First-principles data

1. α-aluminum(III) oxide, ruthenium interstitial defect, charge +3, spin 1/2, about C1 symmetry, nucleus: Al with 6 O at 1.85 to 1.99 Å, 3.37 Å from the atom with the most spin, the higher in isotropic coupling's size of 2 such: DD-PBE0 on HSE06 geometries (remark: the isotropic part lacks core polarization) isotropic ²⁷Al hyperfine coupling a 8.43 MHz, axial ²⁷Al hyperfine coupling b (A∥ = a + 2b) 1.26 MHz
2. 2H-aluminium nitride, vacancy–silicon complex (V_Al–Si_Al), charge +1, spin 3/2, about C1 symmetry, nucleus: Al with 4 N at 1.86 to 1.92 Å, 4.6 Å from the atom with the most spin: PBEsol on HSE06 geometries (remark: the ground state is unsure; the isotropic part lacks core polarization) isotropic ²⁷Al hyperfine coupling a -7.77 MHz, axial ²⁷Al hyperfine coupling b (A∥ = a + 2b) 0.31 MHz